We ran revPBE0 on FeRbO6I [P312, trigonal] (pressure: 20 GPa) and found that its computed band gap is 4.15 eV.
Experimentally, Si0.8Ge0.2 (alloy, amorphous) has an optical gap of 1.62 eV (film, hydrogenated (a-Si1-xGex:H), glow discharge). When GeSi4 [I41/amd] is calculated with HSE06, the computed band gap is 1.01 eV.
When C6H6In2Br2Se4 [P-1, triclinic] (pressure: 1 GPa) is calculated with CAM-B3LYP+SOC, the computed band gap is 6.61 eV.
We ran DSH on PbTiO3 [R3m] (on the lattice of PbHfO3) and found that its computed band gap is 4.50 eV.
When C10H8I2N2Pt [C2/c] (at 1 GPa) is calculated with DD-r2SCANH, the computed band gap is 3.33 eV.
We ran vdW-DF2 on BiHfSr2O6 [P21/c, monoclinic] and found that its computed band gap is 0.00 eV.
We ran M05-2X on VAuF6 [R-3, rhombohedral] and found that its computed band gap is 5.09 eV.
We ran r2SCAN on Nb2As2P [Cm] and found that its computed band gap is 0.00 eV.
We ran r2SCAN on lakargiite (ZrCaO3) (+2.4% biaxial strain parallel to (010), zero out-of-plane strain) and found that its computed band gap is 4.38 eV.
When Si2BGe [C2/m, monoclinic] is calculated with LDA (remark: doubtful: a label or description may not fit the structure that was computed), the computed band gap is 0.00 eV.
When GaCdSbTe [R3m, rhombohedral] is calculated with HSE06, the computed band gap is 0.60 eV.
We ran ωB97X on ordered Al2Sn0.5Ge0.5Te [I-4, tetragonal] and found that its computed band gap is 5.49 eV.